First-principles data

crystal, space group, functional, plasma frequency ωp [eV], RMS Fermi velocity [×10⁵ m/s], ρ0 × λ [×10⁻¹⁶ Ω m²], smallest principal plasma frequency [eV], maximum plasma frequency [eV], figure of merit ρλ along the optimal transport axis [×10⁻¹⁶ Ω m²]
tetragonal Zr5Fe4Cu, "P4/mmm, no. 123", r2SCAN, 3.56, 3.32, 14.5, 2.17, 4.09, 10.8
CoAl2, Fddd, r2SCAN, 3.90, 3.99, 14.0, 3.38, 4.52, 11.9
monoclinic La2Ga2Ge, "C2/m, no. 12", r2SCAN, 2.54, 3.34, 27.3, 2.39, 2.73, 23.5
rhombohedral PdAu8Al6, "R-3, no. 148", r2SCAN, 5.43, 8.03, 14.5, 5.37, 5.53, 13.8
orthorhombic Ba2In3Bi5, "Ibam, no. 72", r²SCAN+rVV10, 2.34, 4.75, 47.3, 0.76, 3.51, 22.5
RhZn2In, I4/mmm, r2SCAN, 5.36, 8.00, 13.9, 4.08, 5.89, 11.6
monoclinic Ca2In3Sn4, "C2/m, no. 12", r2SCAN, 5.40, 8.95, 16.0, 4.72, 5.79, 14.0
tetragonal Ta2S8At, "I422, no. 97", r²SCAN+rVV10, 1.26, 4.04, 145, 0.20, 2.16, 50.2
trigonal Y9In3N2, "P-3m1, no. 164", r2SCAN, 2.16, 2.62, 29.9, 1.82, 2.30, 26.4
monoclinic SrY4S5, "C2/m, no. 12", r2SCAN, 4.17, 6.26, 18.6, 3.16, 5.07, 13.9
trigonal Rb2K6Au2O, "P-31m, no. 162", r2SCAN, 2.00, 3.97, 51.6, 1.24, 2.28, 39.7
hexagonal LiSmGe, "P-62m, no. 189", r2SCAN, 0.62, 3.77, 584, 0.38, 0.92, 295
monoclinic NiPd8Ag2, "C2/m, no. 12", r2SCAN, 4.31, 3.61, 13.1, 4.09, 4.44, 12.0
hexagonal ZrNiC, "P-62m, no. 189", r2SCAN, 1.71, 2.65, 51.8, 1.38, 2.23, 36.7
La2Pt6ZnB, R-3m, r2SCAN, 3.11, 4.91, 26.6, 2.46, 3.39, 23.0
tetragonal RuIr2, "I4/mmm, no. 139", r2SCAN, 9.12, 7.46, 4.67, 8.01, 9.62, 4.14
tetragonal Ti4Mn3Al, "P4/mmm, no. 123", r2SCAN, 3.18, 3.36, 17.8, 2.23, 3.56, 13.8
CaTiVIr2, I-4m2, r2SCAN, 3.24, 3.21, 16.1, 3.21, 3.26, 15.6
tetragonal K2Ga2Sn, "I4/mmm, no. 139", r2SCAN, 1.80, 4.13, 67.0, 1.41, 2.39, 43.7
rhombohedral Hf3Pd4, "R-3, no. 148", r2SCAN, 2.94, 3.22, 19.6, 2.63, 3.47, 14.5
orthorhombic SrScIn2, "Pmma, no. 51", r2SCAN, 3.53, 4.78, 20.7, 3.14, 4.18, 16.1
tetragonal WCo5Al4, "P4/mmm, no. 123", r2SCAN, 3.76, 5.24, 19.1, 2.65, 4.21, 15.4
hexagonal PtCd2Ga, "P63/mmc, no. 194", r2SCAN, 5.89, 11.6, 17.1, 3.15, 6.86, 12.8
monoclinic ordered TiTe0.5Se1.5, "Pm, no. 6", r²SCAN+rVV10, 1.63, 3.10, 63.1, 0.64, 1.98, 44.5